Computed values

When interstitial Ti in orthorhombic CaTiO3 (Pnma) is calculated with r2SCAN with HSE06 band edges (remark: further charges may be stable; By its imaginary polar vibration the perfect crystal would distort at 0 K, and these numbers are for the undistorted form), the transition level below conduction band (+4/+3) is 0.35 eV.